crystal & space group & functional & remark & ΔE$_{mix}$ vs. Pm Al$_{4}$PAsBiSb and Pm Al$_{4}$NAsBiSb [meV/atom] \\
\hline
Al$_{8}$PNAs$_{2}$Bi$_{2}$Sb$_{2}$ & Pm & HSE & doubtful: it includes the strain energy of another functional's geometry & 62.22 \\